First-principles data

compound; system; functional; remark; result
bond-switch-generated a-SiO₂ of normal density; one Kr atom, at the bottleneck of one simulation cell, within a ring of 7 Si and 7 O, centered 2.22 Å from the nearest atom of the unperturbed glass, shortest contact Kr···O 2.69 Å; rev-vdW-DF2 on r2SCAN+rVV10 geometries; "the same calculation in r2SCAN+rVV10 missed its lab check on average over such films; the glass is a bond-switching model"; "barrier to permeation (highest point of the easiest path through the glass, relative to the free gas) 2.07 eV; barrier to diffusion (highest point of the easiest path through the glass, relative to the lowest site) 2.37 eV"
amorphous SiBCN with 8% H (modelled as Si28B24N54C8H10); one Kr atom, at one cell's bottleneck, in a ring of 4 Si, 3 B and 7 N atoms, centred 1.6 Å from the nearest atom of the undisturbed glass, closest contact Kr to B 2.17 Å; r2SCAN+rVV10; "not checked against measurements; the glass is a bond-switching model"; "barrier to permeation (highest point of the easiest path through the glass, relative to the free gas) 5.74 eV; barrier to diffusion (highest point of the easiest path through the glass, relative to the lowest site) 5.78 eV; zero-point correction to the barrier to permeation 0.03 eV"
amorphous SiOCN with 11% H (modelled as Si40O40N18C10H14); one H2 molecule, at one cell's bottleneck, in a ring of 11 Si, 5 N and 6 O atoms, centred 1.84 Å from the nearest atom of the undisturbed glass, closest contact H to H 1.86 Å; PBE0-D3(BJ) on r2SCAN+rVV10 geometries; "not checked against measurements; the glass is a bond-switching model; one of the path's saddles is unconfirmed, so the barrier may be too low"; "barrier to permeation (highest point of the easiest path through the glass, relative to the free gas) -0.05 eV; barrier to diffusion (highest point of the easiest path through the glass, relative to the lowest site) 0.10 eV"
organosilicate glass (SiCOH) with CH3/Si = 1/3 (Si₃₀C₁₀O₅₅H₃₀ model); one He atom, in a ring of 11 Si and 11 O atoms at the bottleneck of a single cell, with a closest contact of 2.09 Å (He–H), centered 1.78 Å from the nearest atom in the unperturbed amorphous structure; r2SCAN on r2SCAN+rVV10 geometries; "not checked against measurements; the glass is a bond-switching model"; "barrier to permeation (highest point of the easiest path through the glass, relative to the free gas) 0.25 eV; barrier to diffusion (highest point of the easiest path through the glass, relative to the lowest site) 0.25 eV"
amorphous Si4O5N2; one Ne atom, at one cell's bottleneck, in a ring of 7 Si, 3 N and 4 O atoms, centred 2.2 Å from the nearest atom of the undisturbed glass, closest contact Ne to O 2.40 Å; r2SCAN on r2SCAN+rVV10 geometries; "not checked against measurements; a learned potential made the glass"; "barrier to permeation (highest point of the easiest path through the glass, relative to the free gas) 0.41 eV; barrier to diffusion (highest point of the easiest path through the glass, relative to the lowest site) 0.46 eV"
organosilicate glass (SiCOH) with 25% of the bridging O atoms replaced by CH₂ (Si₃₂C₁₆O₄₈H₃₂ supercell); one Cl2 molecule; rev-vdW-DF2 on r2SCAN+rVV10 geometries; "not checked against measurements; the glass is a bond-switching model; for the intact gas, which may also react with the glass; may be too low, as a cell with no path isn't counted; in some cells one of the path's saddles is unconfirmed, so the barrier may be too low"; "barrier to permeation (highest point of the easiest path through the glass, relative to the free gas, median over 2 cells) 2.28 eV; barrier to diffusion (highest point of the easiest path through the glass, relative to the lowest site, median over 2 cells) 2.80 eV"
Al₂O₃ glass; one H2O molecule; rev-vdW-DF2 on r2SCAN+rVV10 geometries; "not checked against measurements; a learned potential made the glass; for the intact gas, which may also react with the glass; may be too low, as a cell with no path isn't counted; in some cells the gas reacts beyond the saddle, or a lower path may be missing"; "barrier to permeation (highest point of the easiest path through the glass, relative to the free gas, median from one cell) 2.27 eV; barrier to diffusion (highest point of the easiest path through the glass, relative to the lowest site, median from one cell) 3.23 eV"
Si₂₇C₁₈O₄₅H₅₄ supercell representing low-k OSG (SiCOH) with 2 terminal methyls per 3 Si; one HF molecule; r2SCAN+rVV10; "not checked against measurements; the glass is a bond-switching model; in some cells what the saddle joins is unconfirmed, or a lower path may be missing, or the top is approximate, as no saddle converged, or the gas only turns or shifts at the saddle, or one of the path's saddles is unconfirmed, so the barrier may be too low"; "barrier to permeation (highest point of the easiest path through the glass, relative to the free gas, median over 5 cells) -0.21 eV; barrier to permeation with zero-point energy (highest point of the easiest path through the glass, relative to the free gas, median over 5 cells) -0.19 eV; barrier to diffusion (highest point of the easiest path through the glass, relative to the lowest site, median over 5 cells) 0.36 eV; barrier to diffusion with zero-point energy (highest point of the easiest path through the glass, relative to the lowest site, median over 5 cells) 0.32 eV"